Simulation summary

Compound, Space group, System, Method, Remark, Result
alpha-aluminium oxide, -, "Al-site Ga paired with Al-site La, Q = +2, S = 1, ~C1", HSE06, -, net unpaired spin on all aluminum atoms combined -0.03 electrons; net unpaired spin on all gallium atoms combined -0.01 electrons; net unpaired spin on all lanthanum atoms combined 0.04 electrons; net unpaired spin on all oxygen atoms combined 2.00 electrons
homogeneous gas-phase protolytic reaction between MoOCl4 and PH3 producing MoO(PH2)Cl3 and HCl, -, -, ωB97X-D3(BJ), -, d(Mo–P) of the new bond in the first product 2.48 Å; first-product Mayer bond order for the newly created Mo–P bond 1.02; first product's Hirshfeld charge on molybdenum 0.73 e; d(H–Cl) of the new bond in the second product 1.28 Å; Mayer's bond order for the new hydrogen-chlorine bond in the second-listed product 0.99
"amorphous mixed oxide of indium, gallium and zinc in the atomic proportions 5:1:6", -, "Zn atom (bonded to 4 O; to 5 O without the defect; 3.72 Å from the defect) at an O vacancy holding two H (charge 0; as two H on metals; the missing O was bonded to 4 Zn; nearest metals Zn at 1.9 Å, Zn at 1.9 Å, Zn at 1.9 Å, Zn at 2.2 Å and Ga at 3.5 Å)", r2SCAN, not checked against measurements; a learned potential made the glass; with the core hole its sign may differ, Zn 1s XPS binding energy shift (initial-state approximation) referenced to the mean of all Zn sites in the defect-free film 0.41 eV; initial-state zinc 1s core-electron binding energy minus that of the same atom without the defect 0.37 eV
amorphous Ga-Zn oxide (Ga:Zn = 5:1), -, "Ga atom (bonded to 4 O; 3.04 Å from the defect) at an O vacancy (charge 0; the missing O was bonded to 3 Ga; nearest metals Ga at 1.6 Å, Ga at 1.7 Å, Ga at 2.1 Å, Zn at 2.8 Å and Ga at 3.0 Å)", HSE06 on r²SCAN geometries, such values missed their lab check; a learned potential made the glass, C_Q (e²qQ/h) of ⁷¹Ga 18.0 MHz
the gas-phase reaction W(O)Me4 → W(O)Me3 + Me, -, -, a collision-limit estimate on ωB97M(2)//PBE0-D3(BJ), not checked against measurements, log10 of an upper bound on the high-pressure rate constant in s⁻¹ at 200 °C -2.6; log10 of an upper bound on the high-pressure rate constant in s⁻¹ at 300 °C 1.2; log10 of an upper bound on the high-pressure rate constant in s⁻¹ at 400 °C 3.8
"Li-Si codoped zincblende AlN with 8.33% and 16.7% of the cations replaced, respectively", -, "fully relaxed, single Al36Si8Li4N48 SQS", HSE06 on r²SCAN+rVV10 geometries, not checked against measurements, relative energy with respect to the wurtzite phase 90.9 meV per formula unit
monoclinic hafnium dioxide, -, "Hf-site Ca paired with Hf-site Ti, charge -1, spin 1/2, about C1 symmetry, nucleus: Ti with 6 O at 1.84 to 2.16 Å, part of the defect, 2.78 Å from the atom with the most spin", PBEsol on HSE06 geometries, not checked against measurements; this charge is never the stable one, ⁴⁷Ti QCC -20.2 MHz
Zn on the Al site at the 180° domain boundary on the (10-10) plane in wurtzite AlN, -, "zigzag IDB*, defect charge -1 e, 1 defect/185 Å² of domain wall", PBEsol on r²SCAN+rVV10 geometries, "not checked against measurements; uncorrected for its images' field, which can attract the wall", domain-wall binding energy of the defect (positive = bound) 0.053 eV; magnitude of ΔE between the domains on either side of the wall 0.000 eV
NbC, Fm-3m, "Ta on Nb's site, rich limits set by the pure elements or spontaneous vacancies, ignoring other compounds", r2SCAN, not checked against measurements, heat of solution of bulk tantalum at the Nb-rich limit -1.45 eV; heat of solution of bulk tantalum at the C-rich limit -1.51 eV
amorphous In-Ga-Zn oxide (In:Ga:Zn = 2:3:1), -, "O atom (bonded to 1 In and 2 Ga; 3.01 Å from the defect) at an O vacancy (charge +2; the missing O was bonded to 1 In, 2 Ga and 1 Zn; nearest metals Zn at 2.2 Å, Ga at 2.3 Å, Ga at 2.3 Å, In at 2.5 Å and Ga at 3.3 Å)", r2SCAN, "not checked against measurements; a learned potential made the glass; includes a lasting rearrangement of the glass; without the cell's charged background, about 0.2 eV higher per unit of positive charge; with the core hole its sign may differ", O 1s XPS binding energy shift (initial-state approximation) referenced to the mean of all O sites in the defect-free film 0.43 eV; initial-state oxygen 1s core-electron binding energy minus that of the same atom without the defect 0.21 eV
rock salt Zn0.67Mg0.33O with S on 8.33% of the anion sites, -, "stress-free, one quasi-random Zn32Mg16O44S4 cell", LDA, the same calculation in r2SCAN+rVV10 missed its lab check, relative energy with respect to the wurtzite phase 133.8 meV per formula unit
InGaZnO4, P2/m, "Zn on Ga's site next to a vacancy of Ga, with its cations ordered, net spin 1 μB at charge -1 and 0 μB at charge -2", r2SCAN, one charge is never the lowest (negative U); the spin is unsure; the pair isn't bound at some charges; such values missed their lab check, energy released on relaxing charge state -2 from the equilibrium geometry of charge state -1 to its own 1.42 eV
Sn at the coincidence interface of Ru(0001) with two sheets of graphene, -, "substituting for Ru 1.2 Å from the interface plane, one solute atom per 0.82 nm², matched at 13:16 surface cells, rotated by 13.9°, graphene strained by -1% and -1%", r²SCAN+rVV10, "not checked against measurements; an idealized interface, with no sites tried inside the graphene", impurity segregation energy with respect to the substitutional position in bulk Ru (negative = attractive) -1.40 eV
InF3(01-12), -, "top In atom (originally bonded to 6 F) carrying 1 dmae (the surface has 1 F fewer; dmae = 2-dimethylaminoethoxide), 1.17 nm² cell", r²SCAN+rVV10, -, "In Bader charge 2.12 e; net Bader charge of all ligands -0.44 e; outward shift of the In atom 0.18 Å; d_min(In–surface) 2.05 Å; N_b(In–surface), remaining 4"
PF3-precovered Mo(110) (3.6 PF3 per nm²) with adsorbed HI, -, surface cell area 1.12 nm², optB88-vdW//rev-vdW-DF2, the same calculation in rev-vdW-DF2 missed its lab check on clean surfaces, adsorption energy (negative values indicate binding) -1.05 eV
cuprite (dicopper oxide), -, "O-site Cl paired with a Cu monovacancy, charge-state-specific ground-state geometry", DD-r²SCAN, the supercell may bias an open shell's anisotropy; not checked against measurements, "lowest of the three principal elastic dipole components, charge -1, Fermi level pinned to the VBM (positive = lattice dilation) -6.0 eV; elastic dipole P_mid (intermediate eigenvalue, positive for outward expansion of the crystal), charge -1, E_F = VBM -6.0 eV; largest elastic dipole eigenvalue at charge -1, Fermi energy at the valence-band maximum (positive if the lattice expands) -3.4 eV"
alpha-Ga2O3, R-3c, "interstitial Pt, with the pure elements as reservoirs", HSE06, a lower state may be missing; the guest may have taken a host atom's site; a hybrid suits this metal reservoir poorly; not checked against measurements, "formation energy ΔE_f with the Fermi level at the center of the bandgap 4.92 eV; thermodynamically stable charge state at E_F = E_VBM + E_g/2 4 e; defect formation energy ΔH_D,q (q = +4, E_F = E_V) -4.36 eV"
α-cristobalite SiO2(101) with 2.4 OSiMe3 and 2.4 OH per nm², -, "Cl atom (bonded to Si; accepting an H bond from O; one of 2 alike) of intact adsorbed SiCl2, coverage 0.61 per nm²", r²SCAN+rVV10, "one of several forms of this termination; at best metastable, as a reacted form is lower", Cl–Si bond length 2.16 Å; r(H···A) as hydrogen-bond acceptor from O–H 2.50 Å; height h above the top non-H atom of the adsorbate-free slab -1.3 Å
AlHF* on Al/Ru-terminated RuAl(110), -, -, r²SCAN+rVV10//rev-vdW-DF2, the same calculation in rev-vdW-DF2 missed its lab check; the slab's lower magnetic state isn't used, E_f relative to Al(s) and HF(g) -3.80 eV
nickel monosilicide, "Pnma, no. 62", "germanium–carbon pair, where germanium replaces silicon and carbon is displaced from the center of a vacant nickel site,, MnP structure, 96-atom host supercell, relaxed distance 4.18 Å, ideal site distance 3.48 Å, no common host neighbors, C with 4 Si and 1 Ni neighbors", PBEsol on rescaled r²SCAN geometries, not checked against measurements; may include binding to the vacancy beside C, E_b (positive if bound) -0.015 eV
CaTiO3-based perovskite alloy with 4 Na on the Ca sublattice and 4 Ta on the Ti sublattice per 8 formula units, -, "one SQS supercell relaxed to zero stress, P1 symmetry", r²SCAN+rVV10, not checked against measurements, O character of the VBM 0.96; titanium character of the conduction-band-edge states 0.74; tantalum character of the conduction-band-edge states 0.20; oxygen character of the conduction-band-edge states 0.05
4H-carborundum, -, "C-site Al, at a hexagonal (h) C lattice site, total spin moment 2 μB in the +1 charge state and 1 μB in the 0 charge state", r2SCAN, the same atoms are lower as another defect; the spin is unsure; such energies were too low in their lab check, "vertical emission energy for radiative electron capture at charge state +1 1.25 eV; vertical absorption energy for exciting an electron from the defect at charge 0 to the conduction band 1.95 eV; E_em for hole capture at q = 0 (vertical, if radiative) 0.66 eV; E_abs for hole photoemission to the valence band from q = +1 (vertical) 1.35 eV"
Ge-doped polar orthorhombic Hf0.75Zr0.25O2 (Pca2₁) with Ge on 6.25% of cation sites, -, "fully relaxed, single Hf23Zr7Ge2O64 SQS", PBEsol, "not checked against measurements; uncertain, as one strain is very soft", "B_VRH 192 GPa; Hill shear modulus, G_H 96 GPa"
HfZrO4, Pc, "W on Hf's site next to a vacancy of O, polar orthorhombic phase, Hf and Zr in alternate (001) planes, charge +1, spin 1/2, on the O site with 2 Hf and 2 Zr at a mean 2.19 Å, about C1 symmetry, nucleus: Zr with 7 O at 2.02 to 2.27 Å, 3.44 Å from the atom with the most spin", DD-PBE0 on HSE06 geometries, hardly checked against measurements for such a metal; the isotropic part is numerically unsure by about 3 MHz; the isotropic part lacks core polarization, isotropic hyperfine parameter a for zirconium-91 -6.15 MHz
(V_O + F) complex near the SiO2/Si0.75Ge0.25(110) interface with Si0.75Ge0.25 coherently strained to Si, -, "z = 0.3 Å into amorphous SiO2, with z = 0 at interface 1", HSE06, one site in one model, "net magnetic moment (spin only) in charge state -1 0.00 μB; minimum bond length at the F atom (F–Si bond), charge state -1 1.667 Å; intrinsic atomic orbital charge, F atom, q = -1 -0.59 e"
two-dimensional NbOCl2 monolayer with the NbOI2-type lattice, -, "+4% strain along the halide-bridged axis only, chain axis clamped, geometry relaxed from a polar starting point", LDA, not checked against measurements, valence band maximum with respect to the top-surface vacuum level -6.045 eV; conduction band minimum relative to the top vacuum level -5.508 eV
amorphous InZnO_x (In/Zn = 5/1), -, "In atom (bonded to 5 O; 3.80 Å from the defect) at interstitial H (charge -1; as H on metal; nearest metals Zn at 1.8 Å, In at 2.0 Å, In at 3.3 Å, In at 3.3 Å and In at 3.4 Å)", r2SCAN, "such values missed their lab check, which had only other elements; a learned potential made the glass; usually not the lowest form at this charge", ¹¹⁵In nuclear quadrupole coupling constant (C_Q) -167 MHz; electric-field-gradient (EFG) asymmetry η 0.88
"aqueous conversion of [Ce(C5H7NO4)(H2O)5]⁺ (square antiprismatic, doublet, ligand bound by 1 amine N and 2 carboxyl O) to [Ce(C5H7NO4)(H2O)6]⁺ (tricapped trigonal prismatic, doublet, ligand bound by 1 amine N and 2 carboxyl O)", -, "balanced by liquid water; ligand, in any protonation state: L-glutamate", LC-ωPBE-D3(BJ)/SMD//B3LYP-D4 with no outer waters, not checked against measurements, standard-state Gibbs free energy change (25 °C) 12.2 kJ/mol
amorphous HfSiO4, -, "reaction Si-O + CH3OH → Si-OCH3 + H-O of one molecule with one Si-O bond, mean over 3 typical bonds", PBE0-D3(BJ) on r²SCAN+rVV10 geometries, "barely checked against measurements; a learned potential made the glass; probably about 0.2 eV too low, to judge by coupled cluster on molecules; the search is unsure in glasses with a metal; at some sites the attacked bond doesn't fully break; at some sites a higher saddle may lie on the way", transition-state energy relative to the gas-phase molecule and pristine glass 1.87 eV
SiH3* on Si-terminated C54-TiSi2(111) with 1.7 preadsorbed C6H6* per nm², -, surface cell area 1.82 nm², optB88-vdW//rev-vdW-DF2, the same calculation in rev-vdW-DF2 missed its lab check on clean surfaces; the clean surface's cell may differ in width, "E_ads − E_ads(clean surface), positive if weaker -0.08 eV"
monolayer ZrS2 on a polar monolayer of α-In2Se3-type In2Te3, -, "2×2 on √3×√3 cells, rotated by 30°, the polar layer strained to fit, as the polar layer's dipole switches from away from ZrS2 to toward it", rev-vdW-DF2, "not checked against measurements; rough, as the gap is nearly or fully closed", change in electrostatic potential difference (top vacuum minus bottom vacuum) 1.107 V; change in the interlayer electrostatic potential offset (mean over ZrS2 atoms minus mean over polar-layer atoms) 0.274 V
hexagonal lanthanum(III) oxide, -, "La-site Cr, in the q = +3 charge state", r2SCAN, -, net Bader charge of one lanthanum atom located 3.6 Å from the centre of the defect 2.09 e; ⟨q_Bader⟩ over 3 La atoms at 4.0 Å from the defect centre 2.11 e; ⟨q_Bader⟩ over 2 La atoms at 4.1 Å from the defect centre 2.11 e; net Bader charge of one oxygen atom located 4.4 Å from the centre of the defect -1.43 e